An O atom (bonded to 4 In; 3.23 Å from the defect) at an O vacancy (charge +2; the missing O was bonded to 2 In, 1 Ga and 1 Zn; nearest metals Zn at 1.8 Å, Ga at 2.5 Å, In at 2.6 Å, In at 2.7 Å and Zn at 3.5 Å) in In-Ga-Zn oxide (amorphous, 4:2:3 metal atomic ratio) was studied in r²SCAN (remark: not checked against measurements; a learned potential made the glass; the structure isn't a minimum in HSE06; without the cell's charged background, about 0.2 eV higher per unit of positive charge; with the core hole its sign may differ), where its initial-state chemical shift of the O 1s binding energy from its mean in the defect-free film equals 0.10 eV and its change in the atom's initial-state O 1s binding energy on introducing the defect equals -0.26 eV.
thermal ALD of Al3Sc on Al/Sc-terminated Al3Sc(111) from ScI3, then AlH(CH3)2 (doses: 10 Pa for 2 s then 100 Pa for 10 s, with 5 s purges) was studied in a mean-field microkinetic model on r²SCAN+rVV10//rev-vdW-DF2 (worse than guessing on published processes) (remark: this model missed its lab check; saturation is unsure, as dense layers rebuild the surface; the cycles deposit an excess of the co-reactant's metal, with solid C favoured; the co-reactant alone keeps depositing its own metal), where its net growth per cycle of aluminum at a deposition temperature of 200 °C equals 20 atoms/nm², its net growth per cycle of scandium at a deposition temperature of 200 °C equals 0.048 atoms/nm², its net growth per cycle of aluminum at a deposition temperature of 300 °C equals 3700 atoms/nm², its net growth per cycle of scandium at a deposition temperature of 300 °C equals 0.00 atoms/nm², its net growth per cycle of aluminum at a deposition temperature of 400 °C equals 210000 atoms/nm² and its net growth per cycle of scandium at a deposition temperature of 400 °C equals 0.0059 atoms/nm².
Within PW6B95-D3(BJ)//ωB97X-D3(BJ), the reaction of SiH<sub>3</sub>N(CH<sub>3</sub>)<sub>2</sub> with SiH<sub>2</sub>Cl<sub>2</sub> to form SiH<sub>3</sub>SiHCl<sub>2</sub> and HN(CH<sub>3</sub>)<sub>2</sub> in the gas phase (remark: not checked against measurements) is found to have a Δ<sub>r</sub>H(298 K) of 44.6 kJ mol⁻¹.
the decomposition of adsorbed Ta(HN(CH<sub>3</sub>)<sub>2</sub>)(NH) to adsorbed Ta(NH) and HN(CH<sub>3</sub>)<sub>2</sub> on the nitrogen-terminated (10-11) surface of ε-TaN was studied in RPBE//rev-vdW-DF2 (remark: the barrier may be too low, as DFT didn't follow the whole path; the barrier may be far too high, as the path may not begin at the reactant's lowest pose), where its reaction barrier measured from the adsorbed reactant equals 1.25 eV.
the reaction Ti(N(CH3)2)2(NH2)Cl2* → Ti(N(CH3)2)2(NH)Cl2* + H* on N/Ti-terminated TiN(100) was studied in r²SCAN+rVV10//rev-vdW-DF2 (remark: this method puts whole depositions too far uphill), where its surface reaction energy ΔE, each adsorbate in its own cell equals 0.41 eV.
Within ωB97X-D3(BJ), gaseous Mo(CO)4(N2)⁻ (doublet, anion of: tetracarbonyl(dinitrogen)molybdenum) is found to have a highest CO ligand spin population (Hirshfeld) of 0.20 and a Hirshfeld spin population on the dinitrogen ligand of 0.17.
Within r²SCAN+rVV10, the reaction Hf(OiPr)4 → Hf(OiPr)3* + OiPr* (with further changes of bonds; Hf(OiPr)4 = tetraisopropoxohafnium) on Cu<sub>2</sub>O(100) with 5.6 bridging OH/nm² (model of native copper oxide) (1.43 nm² surface unit cell) (remark: this method missed its lab check on barriers; a lower path may exist; crowded by its periodic images; includes a rearrangement of the surface) is found to have an activation barrier from the adsorbed state of 1.08 eV.
Within scalar-relativistic MP2, a pair of neutral Ar and Cd atoms in vacuum (lowest state found, head-on (180° c.m. scattering), c.m. energies) (remark: not checked against measurements) is found to have a r<sub>min</sub> at 1 eV of 2.434 Å, a r<sub>min</sub> at 3 eV of 2.070 Å, a r<sub>min</sub> at 10 eV of 1.700 Å, a r<sub>min</sub> at 30 eV of 1.392 Å, a r<sub>min</sub> at 100 eV of 1.069 Å and a r<sub>min</sub> at 300 eV of 0.817 Å.
The reaction Si2H6(g) → SiH3* + SiH3* (dissociative adsorption; the two halves go to facing atoms of two dimer rows) at whichever two nearby dimer atoms give the lowest path (bare Si and bare Si) on clean strained Si(001)-(2×1), ε<sub>∥</sub> = +3.0% (surface cell area 2.51 nm²) was studied in rev-vdW-DF2//r²SCAN+rVV10 (remark: not checked against measurements; a bare dimer is flat rather than buckled in some state; on this stretched face a flat dimer may be lower), where its adsorption energy before reaction (negative if bound) equals -0.61 eV, its reaction energy from separated reactants to product equals -2.13 eV and its reaction energy at the most stable site found, from separated reactants to product equals -2.45 eV.
Within ωB97M-V/C-PCM//B3LYP-D4, the aqueous cleavage of the Si-N bond of Si(CH3)(OH)2-NHSiH3 (a cluster model of SiCN) by water (3 further explicit waters, in pure water, associative path) (remark: this method missed its lab check; the change with temperature is unreliable; ωB97M-V's Si-N barriers are far below those from measured etch rates) is found to have a log₁₀(k<sub>TST</sub>/s⁻¹) per bond (pure H₂O, 80 °C) of -3.7 and a log₁₀(k<sub>TST</sub>/s⁻¹) per bond (pure H₂O, 160 °C) of -2.4.
C substituting for one Ta atom at a depth of 0.8 Å in Si-terminated TaSi<sub>2</sub>(10-12) (C moves off-site on relaxation) was studied in r²SCAN+rVV10 on rescaled rev-vdW-DF2 geometries (remark: the same calculation in rev-vdW-DF2 missed its lab check on pure metals; metastable, as a structure with a displaced host atom lies over 1 eV lower), where its substitutional defect formation energy (μ_C from gaseous CH<sub>4</sub> minus 2 H<sub>2</sub>, μ_Ta from bulk solid Ta) equals 5.40 eV.
Within ωB97M-V/SMD//B3LYP-D4, the aqueous cleavage of the Si-N bond of Si(CH3)(OH)2-NHSiH3 (a cluster model of SiCN) by F⁻ (3 further explicit waters, etchant at 1 mol/L, associative path) (remark: this method missed its lab check; the change with temperature is unreliable; ωB97M-V's Si-N barriers are far below those from measured etch rates) is found to have a ΔG‡(80 °C, largest rise from reactants or any earlier minimum) of 90.8 kJ mol⁻¹ and a decadic logarithm of the Eyring–Polanyi rate per bond in s⁻¹ at 80 °C with etchant at 1 mol dm⁻³ of -0.6.